First-principles data

| crystal | case | theory | remark | cross section at the 1st of 3 maxima in the O K-edge NEXAFS spectrum [Mb] | cross section at the 2nd of 3 maxima in the O K-edge NEXAFS [Mb] | O K-edge XAS peak height (absolute cross section, 3rd of 3 peaks) [Mb] |
|---|---|---|---|---|---|---|
| amorphous-phase InGaZnO4 | O atom (neighbours Ga at 1.86 Å (which has 5 O), Zn at 1.97 Å (4 O), Zn at 2.14 Å (5 O), In at 2.20 Å (5 O)), defect-free, melt-quenched sample 6, broadened by 1 eV, energy scale aligned to the experimental peak of ZnO | r2SCAN with a full core hole | not checked against measurements; a learned potential made the glass | 1.05 | 1.03 | 0.66 |